DFT results

- CaPt6Ga4 (P-6m2): r²SCAN average QTAIM atomic volume of Ca 13.1 Å3, average QTAIM atomic volume of Pt 20.2 Å3, average QTAIM atomic volume of Ga 11.6 Å3
- C13H9ClN2O2S (P-1): r2SCAN+rVV10 valence-band separation Ev1 − Ev2 0.14 eV
- TaNb₁₄Rh (Cmmm): r²SCAN DOS(EF) (with SOC) 1.15 per eV per atom, cohesive energy including spin-orbit coupling 6.43 eV/atom
- Sr2PtSi3 (Fmmm): r²SCAN 44 component of the elastic stiffness tensor in Voigt notation 37.0 GPa, 55 component of the elastic stiffness tensor in Voigt notation 62.6 GPa, 66 component of the elastic stiffness tensor in Voigt notation 36.2 GPa
- Nb₄VMo₅ (P4/mmm): r²SCAN CIELAB lightness L* 80, CIELAB a* 0.00, CIELAB yellow-blue coordinate b* -1, chroma (C*ab) 1
- CuHgMn₂O₆ (C2/m): r2SCAN+U Bader partial charge averaged over Cu sites 1.21 e, Bader partial charge averaged over Hg sites 1.01 e, Bader partial charge averaged over Mn sites 2.00 e, Bader partial charge averaged over O sites -1.03 e
- Nb5Rh6Pd (Immm): r²SCAN E_form -0.44 eV/atom
- MgAlB₄ (Immm): r²SCAN ratio of absorption cross-section to particle volume for a small sphere suspended in water at wavelengths of 400 to 700 nm 32 μm²/μm³, ratio of absorption cross-section to particle volume for a small sphere suspended in water at wavelengths of 700 to 1350 nm 8.0 μm²/μm³
- KGdP4O12 (P21/c), 155Gd Mössbauer spectrum: r²SCAN Gd IS (vs. SmPd₃ source) 0.61 mm/s, signed quadrupole coupling constant (QCC) of Gd -4.38 mm/s, electric field gradient (EFG) Vzz at gadolinium nuclei -9.95 ×10²¹ V/m², Gd quadrupolar asymmetry parameter ηQ 0.97
- LaNiAuSi2 (I-4m2): r²SCAN CIELAB lightness L* 73, CIELAB a* -1, CIELAB yellow-blue coordinate b* -3, chroma (C*ab) 3
- Rb₂BO₂(OH) (Pnma): HSE computed Eg^dir 4.91 eV, computed fundamental gap including spin–orbit effects 4.91 eV
- FePd₄Au₅ (C2/m): r²SCAN computed fundamental gap including spin–orbit effects 0.00 eV
- BaCuS3 (P21): r2SCAN+rVV10 unscreened Drude plasma frequency ħω_p 1.56 eV, lowest bare plasma energy over all polarisations 1.07 eV, lowest plasmon frequency 13.31 eV, solar-weighted absorptance of an optically thick sample 78 %, VLT (10 nm film) 76 %, width of the hyperbolic region 0.00 eV
- Y₃ThRu₄ (R3̄m): r²SCAN N(EF) 0.46 per eV per atom
- BaCu₂SiSe₄ (P3₂21): r²SCAN average QTAIM atomic volume of Ba 26.6 Å3, average QTAIM atomic volume of Cu 16.3 Å3, average QTAIM atomic volume of Si 8.9 Å3, average QTAIM atomic volume of Se 31.3 Å3
- Cs₄USe₄ (I4̄2m): r2SCAN+rVV10 electric field gradient (EFG) Vzz at cesium nuclei 6.52 ×10²¹ V/m², Cs quadrupolar asymmetry parameter ηQ 0.31, Cs quadrupolar coupling magnitude 0.540 MHz, maximum cesium nuclear quadrupole resonance (NQR) frequency 0.115 MHz, electric field gradient (EFG) Vzz at selenium nuclei -6.16 ×10²¹ V/m², Se quadrupolar asymmetry parameter ηQ 0.51